beta-Si3N4 (space group P63/m), Tc on Si's site, charge -1, atom: N with 2 Si at 1.66 to 1.67 Å and 1 Tc at 1.97 Å, 2.0 Å from the defect
functional: r2SCAN meta-GGA
ground-state Bader charge of N: -2.06 e
change in N Bader charge relative to the perfect crystal: 0.25 e

AlN(10-10), with one NH2 on each top Al and one H on each top N, surface N atom (bonded to 2 H and Al, and to Al of the adsorbate; donating 2 H bonds to N; level with the adsorbate-free surface's top heavy atom) beside the adsorbed product of the step N-H* + AlEt3 → N-AlEt2* + C2H6, coverage 1.08 per nm²
functional: r2SCAN on r2SCAN+rVV10 geometries
remark: the product may have lower forms
ground-state Bader charge of N: -1.76 e
Q_Bader of N (final state, incl. core-hole charge): -1.50 e

α-cristobalite SiO₂(101) surface with 4.9 single silanol groups per nm², N atom (in Cl3H3MoN2; bonded to H, N and Mo) of the adsorbed product of the step O-MoCl4* + N2H4 → O-MoCl3(NHNH2)* + HCl (earlier: MoCl5 binds at O-H and loses Cl as HCl), areal coverage of 0.61 per square nanometer
functional: r2SCAN on r2SCAN+rVV10 geometries
remark: the product may have lower forms
ground-state Bader charge of N: -0.66 e
Q_Bader of N (final state, incl. core-hole charge): -0.87 e
N atomic spin moment (ground state): -0.19 μB
N local magnetic moment (spin part, with core hole): -0.04 μB
gain in QTAIM electron population of the adsorbate due to the core hole (exaggerates the charge transfer): 0.19

monoclinic HfO₂, complex formed by a S substitutional on O and an interstitial N atom, charge -3, on the O site with 3 Hf at 2.04 to 2.14 Å, atom: N with 4 Hf at 2.06 to 2.16 Å and 3 O at 2.41 to 2.59 Å, part of the defect
functional: r2SCAN meta-GGA
ground-state Bader charge of N: -1.62 e